Calculated properties

Crystal & Symmetry & System & Functional & Remark & Result \\
\hline
α-quartz GeO$_{2}$ & - & W interstitial defect & r²SCAN with HSE06 band edges & a lower state may be missing; a further charge may be stable & highest stable charge state 4 e; lower limit of the stable charge states 2 e \\
Cl at the asymmetric 52.2° grain boundary (3 -4 0)/(2 -11 10) (Σ75) in fcc Cu & - & lowest arrangement found, 4.17 solute atoms per nm² & r²SCAN & the solute changed the boundary's structure & shortest Cl–Cu interatomic distance 2.24 Å; mean Bader charge Q$_{B}$ per Cl impurity atom -0.59 e; ⟨V$_{Voronoi}$⟩ of solute Cl 17.7 Å³ \\
clean Si(001)-2×1 & - & band of the symmetric B-H stretch of BH2 bonded to Ge (one mode per cell) at the reacting site after the step BH3(g) → BH2* + H* (at neighbouring atoms of two dimers in one row (bare Si and bare Ge)), 2.4 nm² cell & r²SCAN+rVV10 & not checked against measurements; this method's intensities are noisy on Si and Ge, and weak ones by twofold or more; the product may have lower forms & infrared intensity I$_{⊥}$ (per cell, field perpendicular to the surface plane) 20 km/mol \\
ferroelectric LiTaO3 & R3c & Sn on Ta's site & DD-RSH-CAM & the carriers may be the host's own; a charge may not be stable; this method missed its lab check & highest stable charge state 3 e \\
cubic rocksalt (B1) Ga$_{0.75}$Sc$_{0.25}$N with 25% aluminum substitution on the cation sublattice & - & no applied stress, one SQS realization with cell contents Ga$_{24}$Sc$_{12}$Al$_{12}$N$_{48}$ & LDA & the same calculation in r2SCAN+rVV10 missed its lab check & relative energy (wurtzite phase = 0) 326.0 meV per formula unit \\
gamma-InSe & R3m & Ta interstitial defect & HSE06 & - & nearest-neighbor Ta-Se distance (charge state +3) 2.67 Å; nearest-neighbor Ta-Se distance (charge state +2) 2.69 Å; nearest-neighbor Ta-Se distance (charge state -1) 2.54 Å \\
m-HfO$_{2}$ & - & Co replacing Hf, charge +2, spin 3/2, about C1 symmetry, nucleus: O with 3 Hf at 2.06 to 2.12 Å, 5.2 Å from the atom with the most spin & HSE06 & a lower, rearranged state exists; the ground state is unsure & PAW-sphere p spin population of the atom 0.078 electrons \\
gas-phase reaction Cu(hfac)(PH3) → Cu(hfac) + PH3 & - & hfac: hexafluoroacetylacetonato & a collision-limit estimate on CCSD(T)//PBE0-D3(BJ) & not checked against measurements & common logarithm of an upper bound on the high-pressure-limit rate constant in s⁻¹ at 200 °C 0.4; common logarithm of an upper bound on the high-pressure-limit rate constant in s⁻¹ at 300 °C 3.2; common logarithm of an upper bound on the high-pressure-limit rate constant in s⁻¹ at 400 °C 5.2 \\
cleavage of the Si–Ge bond by HF in water for the SiH(SiH$_{3}$)$_{2}$-GeH$_{3}$ cluster model of SiGe & - & 3 extra explicit H2O, [etchant] = 1 M, associative pathway & r²SCAN-D4/SMD//B3LYP-D4 & this method missed its lab check; the change with temperature is unreliable; ωB97M-V's barriers for Ge and SiGe are far above those from measured etch rates & per-bond log10 TST rate (rate in s⁻¹) for 1 M etchant at T = 80 °C -4.1 \\
HF on hydroxyl-covered wurtzite ZnO(0001), bridging OH density 5.6 nm⁻² & - & associative (non-dissociative) adsorption at 0.92 nm⁻² & RPA@PBEsol//r²SCAN+rVV10 & not checked against measurements; the slab has an unscreened polarization field; at best metastable, as a reacted form is lower in r2SCAN+rVV10 & adsorption energy E$_{ads}$ (negative = exothermic) -0.32 eV \\
ordered PbZr$_{0.5}$Ti$_{0.5}$O$_{3}$ & R3m & Sb replacing Ti & r²SCAN & this charge state isn't settled & Bader charge on Sb for defect charge state q = +1 3.15 e; Bader charge on Sb for defect charge state q = -1 2.07 e \\
H$_{2}$(ads) → 2 H(ads) on mixed-terminated (Al/Rh) RhAl(110) & - & - & RPBE//rev-vdW-DF2 & it probably has a faster way to split & activation barrier relative to the adsorbed reactant 0.02 eV; E$_{TS}$ relative to the gas-phase reactant -0.28 eV \\